Within LAK on r2SCAN geometries, an O atom (bonded to 1 In, 2 Ga and 1 Zn; 3.40 Å from the defect) at interstitial H (charge +1; as a hydroxyl; nearest metals Ga at 2.4 Å, Zn at 2.5 Å, Zn at 2.6 Å, In at 2.9 Å and Zn at 2.9 Å) in amorphous InGaZnO4 generated with a cooling rate of 270 K/ps (remark: such values missed their lab check; a learned potential made the glass; includes a lasting rearrangement of the glass) is found to have a quadrupole coupling C_Q of ¹⁷O of -1.84 MHz.